Calculated properties

## bare TiN(100), tricarbonyl(trimethylenemethane)ruthenium adsorbed on a full inhibitor layer of phenol (bound by phenol → C6H5O* + ½ H2; 5.6 per nm²), less one molecule per cell,, 1.78 nm² cell, gas at 10 Pa
transition-state theory on r2SCAN+rVV10 results
remark: not checked against measurements; with estimated vibrations
log10 of the equilibrium fractional coverage by the intact molecule, ignoring reactions (250 °C): -7.1